Simulation summary

## H|Si2|H with 16.3×10¹² electrons per cm²
r²SCAN results
Stark shift of the gap: -6 meV
gate voltage: 2.40 V
capacitance-equivalent thickness: 1.66 nm

## Ti on 3-plane ZnS on GaP(110)
LDA results
electron barrier: 1.61 eV
log10 of the density of mid-gap states: 13.15 per eV and cm²
work of separation: 1.39 J/m²

## CuPdO2 [Pmmm]
r²SCAN results
largest atomic moment: 0.51 μB
magnetisation: 0.00 T
size of the spin polarisation at Fermi level: 0.0 %
lead of parallel spins over the best other order: -31.6 meV per magnetic atom

## orthorhombic BiCa2Na3O6 [No. 70], (010) slab
r2SCAN+rVV10 results
surface energy: 0.9 J/m²

## SiC: 4H-SiC with 3 C removed, structure 090b35
PBEsol results
energy from the start: -0.29 eV

## BaHo2PdO5 [P4/mbm]
r²SCAN results
energy of formation: -3.0 eV per atom

## Hf4CS [P63/mmc]
r²SCAN results
density: 11.84 g/cm³
cohesive energy: 6.92 eV/atom
states at Fermi level: 0.55 per eV per atom

## orthorhombic BeMoTaB [No. 38]
r²SCAN results
volume: 11 Å³ per atom

## H3CO–Si(O)–Si–NH2 dimers
r2SCAN ΔSCF with a full core hole results
Si 2p shift of the left atom: 1.19 eV
Si 2p shift of the right atom: 0.51 eV

## orthorhombic Sn3Ir3La2Sr [No. 38]
PBE results
energy of formation: -0.7 eV per atom

## TiC metal gate on 2.1 nm HfO2 over a 0.7 nm SiO2 interfacial layer (3 O-plane and 4 contact-plane sites vacant, 3 N and 1 O incorporated in the second plane)
drift-diffusion with the PBEsol/HSE06 barrier results
threshold voltage: -0.201 V
channel charge: 13.9 10¹²/cm²

## Rh2Te [Cmcm]
r²SCAN results
energy of formation: -0.2 eV per atom